rhombohedral CoPtSi4 (R-3m) was studied in DFT (PBEsol), where its N(E) within ~0.4 eV of EF equals 0.225 states/eV per atom. rhombohedral PbGa (R-3m) was studied in DFT (PBE), where its calculated E_gap equals 0.00 eV. Ca2ScTaO6 (Pmm2) was studied in MACE-MPA-0 (machine-learned potential), where its lowest ω_opt(Γ) (< 0 if imaginary) equals 66.99 cm-1. Within DFT (PBEsol), trigonal CoAgNi (P3m1) (uniaxial [0001] strain of -2.25%, laterally clamped) (remark: doubtful) is found to have a N(E) within ~0.4 eV of EF of 1.072 states/eV per atom, a max. atomic spin moment ms of 1.798 μ_B, a total energy per atom referenced to zero strain of 6.460 meV/atom and a uniaxial stress σ (positive in tension) of -6.992 GPa.